Computed values

| Crystal | Case | Method | Remark | Energy change per cell on H₂O uptake, relative to the bare film (negative if favourable) [eV] |
|---|---|---|---|---|
| vacuum-separated ZrO₂ (001) slab containing 4 cation planes and constructed from the non-centrosymmetric orthorhombic structure (space group Pca2_1) | polar axis c, with 2 H2O taken up on each face and 1 × (H⁺ taken off on the positive face and H⁺ added on the negative face) per 27 Å² cell | LDA on r²SCAN+rVV10 geometries | not checked against measurements; rough, as the bare film leaves this phase | -7.740 |